Calculated properties

Pt4Rh4V(1 1 0) surface [I4/mmm, tetragonal], film thickness 5.8 Å; DFT-PBEsol; work function φ 5.26 eV
Zn2OSe(1 1 0) surface [I-42d, tetragonal], film thickness 7.2 Å; DFT-PBEsol; surface energy per unit area 0.55 J/m^2